Task: estimate the scalar-relativistic CCSD(T) result for a pair of neutral He and Ga atoms in vacuum (zero of energy at infinitely separated atoms, lowest electronic state obtained) (remark: not checked against measurements).
Answer: interaction energy (0.3 Å apart) 523.0 eV, interaction energy (0.35 Å apart) 356.5 eV, interaction energy (0.4 Å apart) 254.0 eV, interaction energy (0.45 Å apart) 187.8 eV, interaction energy (0.5 Å apart) 142.7 eV and interaction energy (0.6 Å apart) 85.82 eV

Task: estimate the scalar-relativistic LDA result for a pair of neutral F and Hg atoms in vacuum (zero of energy at infinitely separated atoms, lowest electronic state obtained) (remark: not checked against measurements).
Answer: interaction energy (1.2 Å apart) 28.15 eV, interaction energy (1.3 Å apart) 15.70 eV, interaction energy (1.4 Å apart) 7.992 eV, interaction energy (1.5 Å apart) 3.309 eV, interaction energy (1.6 Å apart) 0.533 eV and interaction energy (1.8 Å apart) -1.896 eV

Q: What does scalar-relativistic PBE0 give for an isolated pair of neutral Mg and Ar atoms (lowest electronic state found, relative to the separate atoms) (remark: not checked against measurements)?
A: The interaction energy (0.9 Å apart) is 94.33 eV, the interaction energy (1 Å apart) is 67.58 eV, the interaction energy (1.1 Å apart) is 48.24 eV, the interaction energy (1.2 Å apart) is 33.80 eV, the interaction energy (1.3 Å apart) is 23.35 eV and the interaction energy (1.4 Å apart) is 16.06 eV.

Task: estimate the scalar-relativistic ωB97M-V result for a pair of neutral Li and Fe atoms in vacuum (zero of energy at infinitely separated atoms, lowest electronic state obtained) (remark: not checked against measurements).
Answer: interaction energy (0.7 Å apart) 62.41 eV, interaction energy (0.8 Å apart) 36.98 eV, interaction energy (0.9 Å apart) 22.24 eV, interaction energy (1 Å apart) 13.92 eV, interaction energy (1.1 Å apart) 8.950 eV and interaction energy (1.2 Å apart) 5.841 eV

Task: estimate the scalar-relativistic r2SCAN result for a pair of neutral F and Pt atoms in vacuum (zero of energy at infinitely separated atoms, lowest electronic state obtained) (remark: not checked against measurements).
Answer: interaction energy (0.25 Å apart) 6741.8 eV, interaction energy (0.3 Å apart) 4334.2 eV, interaction energy (0.35 Å apart) 2893.5 eV, interaction energy (0.4 Å apart) 2009.8 eV, interaction energy (0.45 Å apart) 1437.9 eV and interaction energy (0.5 Å apart) 1045.4 eV

Task: estimate the scalar-relativistic MP2 result for a pair of neutral Sc and Mo atoms in vacuum (zero of energy at infinitely separated atoms, lowest electronic state obtained) (remark: not checked against measurements; far from CCSD(T), as second order isn't enough).
Answer: interaction energy (1.3 Å apart) 23.11 eV, interaction energy (1.4 Å apart) 12.15 eV, interaction energy (1.5 Å apart) 5.404 eV and interaction energy (1.6 Å apart) 1.637 eV

Task: estimate the scalar-relativistic ωB97M-V result for an isolated pair of neutral Ge and Bi atoms (lowest electronic state found, relative to the separate atoms) (remark: not checked against measurements).
Answer: interaction energy (0.8 Å apart) 594.8 eV, interaction energy (0.9 Å apart) 364.8 eV and interaction energy (1 Å apart) 225.9 eV

Task: estimate the scalar-relativistic LDA result for a pair of neutral Ar and Fe atoms in vacuum (zero of energy at infinitely separated atoms, lowest electronic state obtained) (remark: not checked against measurements).
Answer: interaction energy (1.1 Å apart) 41.78 eV, interaction energy (1.2 Å apart) 27.37 eV, interaction energy (1.3 Å apart) 17.63 eV, interaction energy (1.4 Å apart) 11.20 eV, interaction energy (1.5 Å apart) 7.046 eV and interaction energy (1.6 Å apart) 4.400 eV

Q: What does scalar-relativistic MP2 give for a pair of neutral Be and O atoms in vacuum (zero of energy at infinitely separated atoms, lowest electronic state obtained) (remark: not checked against measurements)?
A: The interaction energy (0.4 Å apart) is 171.2 eV, the interaction energy (0.45 Å apart) is 128.8 eV, the interaction energy (0.5 Å apart) is 100.1 eV, the interaction energy (0.6 Å apart) is 62.97 eV, the interaction energy (0.7 Å apart) is 35.86 eV and the interaction energy (0.8 Å apart) is 17.52 eV.

Task: estimate the scalar-relativistic Hartree-Fock result for an isolated pair of neutral Zr atoms (lowest electronic state found, relative to the separate atoms) (remark: not checked against measurements).
Answer: interaction energy (0.3 Å apart) 9841.3 eV, interaction energy (0.4 Å apart) 4681.2 eV, interaction energy (0.45 Å apart) 3355.4 eV, interaction energy (0.5 Å apart) 2393.5 eV, interaction energy (0.6 Å apart) 1319.4 eV and interaction energy (0.7 Å apart) 794.0 eV

Q: What does scalar-relativistic Hartree-Fock give for a pair of neutral Li and Ta atoms in vacuum (zero of energy at infinitely separated atoms, lowest electronic state obtained) (remark: not checked against measurements; lacks spin-orbit coupling, which matters here)?
A: The interaction energy (1.3 Å apart) is 10.59 eV, the interaction energy (1.4 Å apart) is 7.503 eV, the interaction energy (1.5 Å apart) is 5.441 eV, the interaction energy (1.6 Å apart) is 3.992 eV, the interaction energy (1.8 Å apart) is 2.102 eV and the interaction energy (2 Å apart) is 0.862 eV.

Task: estimate the scalar-relativistic r2SCAN result for a pair of neutral Y and Pt atoms in vacuum (zero of energy at infinitely separated atoms, lowest electronic state obtained) (remark: not checked against measurements).
Answer: interaction energy (0.35 Å apart) 10269.4 eV, interaction energy (0.4 Å apart) 7069.3 eV, interaction energy (0.45 Å apart) 4959.4 eV, interaction energy (0.5 Å apart) 3512.1 eV, interaction energy (0.6 Å apart) 1882.9 eV and interaction energy (0.7 Å apart) 1089.4 eV

Q: What does scalar-relativistic LDA give for a pair of neutral Al and Tl atoms in vacuum (zero of energy at infinitely separated atoms, lowest electronic state obtained) (remark: not checked against measurements)?
A: The interaction energy (0.6 Å apart) is 863.9 eV, the interaction energy (0.7 Å apart) is 517.7 eV, the interaction energy (0.8 Å apart) is 325.2 eV and the interaction energy (0.9 Å apart) is 206.3 eV.

Q: What does scalar-relativistic r2SCAN give for a pair of neutral P and Rh atoms in vacuum (zero of energy at infinitely separated atoms, lowest electronic state obtained) (remark: not checked against measurements)?
A: The interaction energy (1.1 Å apart) is 58.48 eV, the interaction energy (1.2 Å apart) is 34.47 eV, the interaction energy (1.3 Å apart) is 19.71 eV, the interaction energy (1.4 Å apart) is 10.28 eV, the interaction energy (1.5 Å apart) is 4.382 eV and the interaction energy (1.6 Å apart) is 0.755 eV.

Q: What does scalar-relativistic r2SCAN give for a pair of neutral Be and Ar atoms in vacuum (zero of energy at infinitely separated atoms, lowest electronic state obtained) (remark: not checked against measurements)?
A: The interaction energy (0.3 Å apart) is 808.3 eV, the interaction energy (0.35 Å apart) is 567.4 eV, the interaction energy (0.4 Å apart) is 408.6 eV, the interaction energy (0.45 Å apart) is 302.4 eV, the interaction energy (0.5 Å apart) is 230.3 eV and the interaction energy (0.6 Å apart) is 145.2 eV.

Task: estimate the scalar-relativistic LDA result for a pair of neutral Se and Cs atoms in vacuum (zero of energy at infinitely separated atoms, lowest electronic state obtained) (remark: not checked against measurements).
Answer: interaction energy (1.3 Å apart) 71.06 eV, interaction energy (1.4 Å apart) 48.06 eV, interaction energy (1.5 Å apart) 32.25 eV, interaction energy (1.6 Å apart) 21.44 eV, interaction energy (1.8 Å apart) 8.899 eV and interaction energy (2 Å apart) 2.617 eV

Q: What does scalar-relativistic ωB97M-V give for a pair of neutral Na and Si atoms in vacuum (zero of energy at infinitely separated atoms, lowest electronic state obtained) (remark: not checked against measurements)?
A: The interaction energy (0.35 Å apart) is 1024.2 eV, the interaction energy (0.4 Å apart) is 740.1 eV, the interaction energy (0.45 Å apart) is 557.5 eV, the interaction energy (0.5 Å apart) is 436.5 eV, the interaction energy (0.6 Å apart) is 273.4 eV and the interaction energy (0.7 Å apart) is 158.9 eV.

Q: What does scalar-relativistic r2SCAN give for a pair of neutral C and Hf atoms in vacuum (zero of energy at infinitely separated atoms, lowest electronic state obtained) (remark: not checked against measurements)?
A: The interaction energy (0.2 Å apart) is 6932.1 eV, the interaction energy (0.25 Å apart) is 4206.8 eV, the interaction energy (0.3 Å apart) is 2736.1 eV, the interaction energy (0.35 Å apart) is 1846.8 eV, the interaction energy (0.4 Å apart) is 1276.5 eV and the interaction energy (0.45 Å apart) is 904.0 eV.

Task: estimate the scalar-relativistic r2SCAN result for an isolated pair of neutral Mo and Pb atoms (lowest electronic state found, relative to the separate atoms) (remark: not checked against measurements; lacks spin-orbit coupling, which matters here).
Answer: interaction energy (1.1 Å apart) 191.5 eV, interaction energy (1.2 Å apart) 127.7 eV, interaction energy (1.3 Å apart) 86.24 eV, interaction energy (1.4 Å apart) 58.38 eV, interaction energy (1.5 Å apart) 39.34 eV and interaction energy (1.6 Å apart) 26.10 eV

Q: What does scalar-relativistic ωB97M-V give for a pair of neutral V and Ge atoms in vacuum (zero of energy at infinitely separated atoms, lowest electronic state obtained) (remark: not checked against measurements)?
A: The interaction energy (0.6 Å apart) is 668.5 eV, the interaction energy (0.7 Å apart) is 397.4 eV, the interaction energy (0.8 Å apart) is 250.0 eV, the interaction energy (0.9 Å apart) is 159.2 eV, the interaction energy (1 Å apart) is 101.0 eV and the interaction energy (1.1 Å apart) is 63.89 eV.

Task: estimate the scalar-relativistic MP2 result for a pair of neutral Li and Xe atoms in vacuum (zero of energy at infinitely separated atoms, lowest electronic state obtained) (remark: not checked against measurements).
Answer: interaction energy (1.5 Å apart) 9.085 eV, interaction energy (1.6 Å apart) 6.459 eV, interaction energy (1.8 Å apart) 3.233 eV, interaction energy (2 Å apart) 1.623 eV, interaction energy (2.2 Å apart) 0.838 eV and interaction energy (2.4 Å apart) 0.461 eV

Task: estimate the scalar-relativistic LDA result for a pair of neutral Ar and I atoms in vacuum (zero of energy at infinitely separated atoms, lowest electronic state obtained) (remark: not checked against measurements).
Answer: interaction energy (2 Å apart) 4.641 eV, interaction energy (2.2 Å apart) 2.105 eV, interaction energy (2.4 Å apart) 0.840 eV, interaction energy (2.6 Å apart) 0.244 eV, interaction energy (2.8 Å apart) -0.010 eV and interaction energy (3 Å apart) -0.100 eV

Task: estimate the scalar-relativistic Hartree-Fock result for a pair of neutral Fe and Ba atoms in vacuum (zero of energy at infinitely separated atoms, lowest electronic state obtained) (remark: not checked against measurements).
Answer: interaction energy (0.3 Å apart) 8882.7 eV, interaction energy (0.35 Å apart) 5987.7 eV, interaction energy (0.4 Å apart) 4200.7 eV, interaction energy (0.45 Å apart) 2989.7 eV, interaction energy (0.5 Å apart) 2132.1 eV and interaction energy (0.6 Å apart) 1155.0 eV

Task: estimate the scalar-relativistic Hartree-Fock result for an isolated pair of neutral Zn and Zr atoms (lowest electronic state found, relative to the separate atoms) (remark: not checked against measurements).
Answer: interaction energy (1.3 Å apart) 39.25 eV, interaction energy (1.4 Å apart) 27.21 eV, interaction energy (1.5 Å apart) 19.11 eV, interaction energy (1.6 Å apart) 13.62 eV, interaction energy (1.8 Å apart) 7.044 eV and interaction energy (2 Å apart) 3.586 eV

Q: What does scalar-relativistic Hartree-Fock give for a pair of neutral Mn and Rh atoms in vacuum (zero of energy at infinitely separated atoms, lowest electronic state obtained) (remark: not checked against measurements)?
A: The interaction energy (2 Å apart) is 2.438 eV.

Q: What does scalar-relativistic MP2 give for an isolated pair of neutral H and I atoms (lowest electronic state found, relative to the separate atoms) (remark: not checked against measurements)?
A: The interaction energy (0.05 Å apart) is 9857.5 eV, the interaction energy (0.07 Å apart) is 6149.9 eV, the interaction energy (0.1 Å apart) is 3567.0 eV, the interaction energy (0.125 Å apart) is 2468.0 eV, the interaction energy (0.15 Å apart) is 1804.2 eV and the interaction energy (0.2 Å apart) is 1079.2 eV.

Task: estimate the scalar-relativistic ωB97M-V result for a pair of neutral Xe and Cs atoms in vacuum (zero of energy at infinitely separated atoms, lowest electronic state obtained) (remark: not checked against measurements).
Answer: interaction energy (2.4 Å apart) 5.442 eV, interaction energy (2.6 Å apart) 3.012 eV, interaction energy (2.8 Å apart) 1.639 eV, interaction energy (3 Å apart) 0.874 eV, interaction energy (3.25 Å apart) 0.388 eV and interaction energy (3.5 Å apart) 0.168 eV

Task: estimate the scalar-relativistic CCSD(T) result for an isolated pair of neutral Zn and Os atoms (lowest electronic state found, relative to the separate atoms) (remark: not checked against measurements; lacks spin-orbit coupling, which matters here).
Answer: interaction energy (1.6 Å apart) 11.54 eV, interaction energy (1.8 Å apart) 4.551 eV, interaction energy (2 Å apart) 1.308 eV, interaction energy (2.2 Å apart) 0.070 eV and interaction energy (2.4 Å apart) -0.254 eV

Q: What does scalar-relativistic Hartree-Fock give for a pair of neutral Zn and Sr atoms in vacuum (zero of energy at infinitely separated atoms, lowest electronic state obtained) (remark: not checked against measurements)?
A: The interaction energy (3.25 Å apart) is 0.435 eV and the interaction energy (3.5 Å apart) is 0.263 eV.

Q: What does scalar-relativistic LDA give for an isolated pair of neutral Li and Ar atoms (lowest electronic state found, relative to the separate atoms) (remark: not checked against measurements)?
A: The interaction energy (3.25 Å apart) is -0.023 eV.

Task: estimate the scalar-relativistic Hartree-Fock result for an isolated pair of neutral Be and Ba atoms (lowest electronic state found, relative to the separate atoms) (remark: not checked against measurements).
Answer: interaction energy (2.6 Å apart) 0.628 eV

Task: estimate the scalar-relativistic LDA result for a pair of neutral Sn and La atoms in vacuum (zero of energy at infinitely separated atoms, lowest electronic state obtained) (remark: not checked against measurements).
Answer: interaction energy (1.4 Å apart) 63.21 eV, interaction energy (1.5 Å apart) 43.28 eV, interaction energy (1.6 Å apart) 29.17 eV, interaction energy (1.8 Å apart) 11.91 eV, interaction energy (2 Å apart) 3.522 eV and interaction energy (2.2 Å apart) -0.479 eV